DFT-PBE predicts that tetragonal PZT 50/50 (P4mm, #99) (uniaxial strain ε = -1% along [110]) (remark: doubtful) has a shortest distance from Zr to its first shell of neighbours of 1.948 Å.